| compound | space group | functional | highest transverse thin-film piezoelectric coefficient e31,f [C m⁻²] | highest figure of merit for piezoelectric energy harvesting [GPa] |
|---|---|---|---|---|
| orthorhombic Ba2 Ga1 S5 Sc1 | Cmc2₁ | r²SCAN+rVV10 and r²SCAN | 0.36 | 1.2 |